DFT results

Ba3Ga/a-HfO2 | r2SCAN (remark: a learned potential made the glass; this method failed a lab check: effective work function on HfO₂) | effective work function: 3.260 eV
junction between PbTiO3 and K0.5Na0.5NbO3, (001) orientation, at the in-plane lattice constant of Ba0.5Sr0.5TiO3 | a dielectric-dependent hybrid + SOC | valence band step from K0.5Na0.5NbO3 to PbTiO3: 1.041 eV | calculated band gap Eg of PbTiO3: 2.442 eV | calculated band gap Eg of K0.5Na0.5NbO3: 3.026 eV
2D heterostructure GaS/Mo0.25W0.75Se2 | HSE06 with r2SCAN's spin-orbit shift | calculated band gap Eg of Mo0.25W0.75Se2: 1.741 eV | calculated band gap Eg of GaS: 3.297 eV
largely disordered IrZr on amorphous Al2O3 with 4.5 O/nm² between them | r2SCAN with HSE06 band edges (remark: a learned potential made the glass; doubtful) | p-type SBH: 4.24 eV
LaOS(110)/Sr2PdO3(001) heterojunction | r2SCAN+rVV10 with HSE06 band edges | valence band step from Sr2PdO3 to LaOS: 0.89 eV | conduction band step from Sr2PdO3 to LaOS: 1.37 eV
TaB2 on top of diamond(111) | r2SCAN with HSE06 band edges (remark: this method failed its lab check) | n-type SBH: 4.19 eV | p-type SBH: 1.10 eV
Cd on top of GaN(10-10) | r2SCAN with HSE06 band edges (remark: this method failed its lab check) | n-type SBH: 1.02 eV | p-type SBH: 2.14 eV
Ni4B3 on top of Si(111) | r2SCAN | interface energy E_int: 0.62 J/m²